Computed values

| Crystal | Symmetry | Method | D(E) averaged from about 0.2 eV below to about 0.2 eV above EF [states/eV per atom] | Mean magnitude of the group velocity on the Fermi surface [10⁵ m/s] |
|---|---|---|---|---|
| intermetallic VCu2 | P6/mmm | optB86b-vdW | 0.420 | 3.539 |